[r²SCAN] HfO12Pb2Sc4 (P1), neutral vacant O site, at the O-rich extreme: defect formation energy = 2.12 eV
[r²SCAN+rVV10] Ag4Mg2PbS8Sn (P-4), neutral vacant Ag site, at the Ag-rich extreme: defect formation energy = 1.16 eV